orthorhombic MnAgTe₂ (space group Pna2₁, orthorhombic)
functional: r²SCAN
heat of formation: -0.26 eV per atom

rhombohedral MoVB₄ (space group R3m, rhombohedral)
functional: PBE
heat of formation: -0.55 eV per atom

tetragonal MnLiPO₄ (space group I-4, tetragonal)
functional: r2SCAN+U
heat of formation: -2.50 eV per atom

calcite-type AlBO₃ (space group R-3c, rhombohedral)
functional: the Bethe-Salpeter equation (on r2SCAN's bands)
BSE binding energy of the lowest singlet exciton: 1.392 eV
E(first bright exciton) − E(S1): 696 meV
total oscillator strength of the lowest bright exciton: 2.67 per nm³
oscillator strength of the first bright exciton along its strongest polarization direction: 4.0 per nm³
E(S1) − E(T1): 244.9 meV